Computed values

Nd$_3$Ni$_4$As$_4$ (neodymium nickel arsenide) (#71); DFT (r2SCAN); ΔH$_f$ -1.03 eV per atom
Cs$_6$Ta$_5$NbBrF$_{35}$ (#1); r2SCAN+rVV10; ΔH$_f$ -3.47 eV per atom